Computed values

Formula & Method & Remark & Additional surface stress [N/m] \\
\hline
germanium (111) surface strained by +1.2% with phosphorus on two-thirds of its sites and chlorine on the rest & LDA & counted from the hydrogen-terminated face & 2.26 \\